At the DFT-r2SCAN level, CdGa10O16 (No. 160) shows a shear modulus of 71 GPa and a Young's modulus E of 188 GPa.

According to r2SCAN+rVV10, TcIn (No. 129) has a crystallographic density D_x of 9.62 g/cm3, an energy relative to competing phases of 126 meV per atom, a cohesive energy E_c of 4.59 eV atom⁻¹ and a N(E_F) of 0.72 per eV per atom.

At the DFT-r2SCAN level, La2PdCu3 (No. 69) shows a crystallographic density D_x of 7.54 g/cm3, an energy relative to competing phases of 9 meV per atom, a cohesive energy E_c of 4.32 eV atom⁻¹ and a N(E_F) of 0.74 per eV per atom.

At the DFT-r2SCAN level, Fe5Ir (No. 164) shows a shear modulus of 74 GPa and a Young's modulus E of 198 GPa.

According to r2SCANh, of the electrons alone, at long wavelengths, Mg2ZnTe3 (No. 9) has an optical birefringence of 0.010 and a n of 2.359.

According to DFT-r2SCAN, CoNiGa2 (No. 123) has a crystallographic density D_x of 9.02 g/cm3, an energy relative to competing phases of 35 meV per atom, a cohesive energy E_c of 4.04 eV atom⁻¹ and a N(E_F) of 0.35 per eV per atom.

At the DFT-r2SCAN level, an ordered Ta0.5Nb0.5CuAl(010) slab (No. 38) shows an electron work function of 4.52 eV.

At the DFT-r2SCAN level, Hg2SnSe4 (No. 82) shows an ε_∞ (r2SCAN) of 9.52.

At the DFT-r2SCAN level, Zr6N5 (No. 12) shows a reflectance at 633 nm of 67 %, a ΔR between polarizations at 633 nm of 3 points, an average interband ε_2 from 800 to 2500 nm of 45.9, a spectrally averaged (700–1350 nm) volume-normalised absorption of a small nanosphere in water of 4.6 μm² per μm³ and a spectrally averaged (400–700 nm) volume-normalised absorption of a small nanosphere in water of 25.7 μm² per μm³.

According to DFT-r2SCAN, TlPr3O6 (Cmc21) (remark: with a line 76% as strong at 56 cm⁻¹) has a frequency of the most intense Raman mode above 50 cm⁻¹ of 497 1/cm.

At the DFT-r2SCAN level, the (10-10) surface of Ti5BSb3 (P63/mcm) shows a surface energy per unit area of 1.14 J/m^2.

According to Meep, on r2SCAN, L12 Cu3Ag has a wire-grid extinction ratio (ER) at λ = 248 nm of 18.0 dB and a pass-axis transmittance of the wire grid at 248 nm of 43 %.

According to DFT-r2SCAN, Co5SiB2 (No. 140) has a crystallographic density D_x of 7.74 g/cm3, an energy relative to competing phases of 15 meV per atom, a cohesive energy E_c of 5.31 eV atom⁻¹ and a N(E_F) of 0.36 per eV per atom.

At the DFT-r2SCAN level, the (100) surface of Ho4RhTl (F-43m) shows a surface energy per unit area of 1.27 J/m^2.

According to DFT-r2SCAN, Rh2O3(II)-type In2O3 has a crystallographic density D_x of 7.47 g/cm3, an energy relative to competing phases of 39 meV per atom and a cohesive energy E_c of 4.46 eV atom⁻¹. Experiment gives In2O3 (bcc, Ia-3) a density of 7.18 g/cm³. Experiment gives In2O3 (cubic, Ia-3) a cohesive energy of 4.4626 eV per atom (0 K).

According to DFT-r2SCAN, a LaPtAu2(010) slab (No. 15) has a surface energy per unit area of 0.93 J/m^2.